First-principles data

With HSE06 with spin–orbit coupling, we obtain for holes in GaTaF6 [Fm-3m] a highest power factor over relaxation time (300 K) of 15 ×10¹⁰ W/(m K² s), a highest power factor over relaxation time (600 K) of 30 ×10¹⁰ W/(m K² s) and a highest power factor over relaxation time (900 K) of 33 ×10¹⁰ W/(m K² s).